Calculations on solid In2(C5H9O2)2(C4H9)4 (C5H9O2 has SMILES [O-]CC1CCCO1, C4H9 has SMILES [CH2-]C(C)C) (molecular crystal, space group P-1, 1 formula unit per primitive cell, hypothetical packing copied from the Al analogue) with PBE0-D4//rev-vdW-DF2 (remark: the same calculation in rev-vdW-DF2 missed its lab check on differences between like compounds; melting and decomposition are ignored; this method overstates metal-organics' vapor pressures, on average over tenfold) yield a log₁₀(P$_{sat}$/Pa) at 25 °C of -4.3, a log₁₀(P$_{sat}$/Pa) at 150 °C of 3.0, a log₁₀(P$_{sat}$/Pa) at 200 °C of 4.8, a log₁₀(P$_{sat}$/Pa) at 250 °C of 6.3 and a temperature at which the vapour pressure of the solid reaches 1 Torr of 403 K.

With PBE0-D4//rev-vdW-DF2, we obtain for solid Nb2(OiPr)8(OMe)2 (molecular crystal, space group P-1, 1 formula unit per primitive cell, hypothetical packing copied from the Ta analogue) (remark: the same calculation in rev-vdW-DF2 missed its lab check on differences between like compounds; melting and decomposition are ignored; this method overstates metal-organics' vapor pressures, on average over tenfold; a very soft mode may overstate the entropy and pressure) a log₁₀(P$_{sat}$/Pa) at 25 °C of -0.7, a log₁₀(P$_{sat}$/Pa) at 75 °C of 2.3, a log₁₀(P$_{sat}$/Pa) at 125 °C of 4.5, a log₁₀(P$_{sat}$/Pa) at 175 °C of 6.3 and a temperature at which the vapour pressure of the solid reaches 1 Torr of 345 K.

Calculations on solid Ga(CH2SiMe3)3 (CH2SiMe3 has SMILES C[Si](C)(C)[CH2-]) (molecular crystal, space group P-1, 2 formula units per primitive cell, hypothetical packing copied from the In analogue) with rev-vdW-DF2 (remark: this method missed its lab check on differences between like compounds; melting and decomposition are ignored; this method overstates metal-organics' vapor pressures, on average over tenfold; this functional's sublimation energies depend on the pseudopotentials) yield a log₁₀(P$_{sat}$/Pa) at 0 °C of -0.4, a log₁₀(P$_{sat}$/Pa) at 25 °C of 1.3, a log₁₀(P$_{sat}$/Pa) at 50 °C of 2.7, a log₁₀(P$_{sat}$/Pa) at 100 °C of 4.9 and a temperature at which the vapour pressure of the solid reaches 1 Torr of 313 K.

With r²SCAN-D4//rev-vdW-DF2, we obtain for solid Y2(OtBu)2(C5H5)4 (hypothetical P21/c molecular crystal with 2 formula units in the primitive cell, packing taken from the Er analog) (remark: the same calculation in rev-vdW-DF2 missed its lab check on differences between like compounds; melting and decomposition are ignored; this method overstates metal-organics' vapor pressures, on average over tenfold; a very soft mode may overstate the entropy and pressure) a log₁₀(P$_{sat}$/Pa) at 25 °C of -8.3, a log₁₀(P$_{sat}$/Pa) at 200 °C of 1.4, a log₁₀(P$_{sat}$/Pa) at 250 °C of 3.0, a log₁₀(P$_{sat}$/Pa) at 300 °C of 4.3 and a temperature at which the vapour pressure of the solid reaches 1 Torr of 495 K.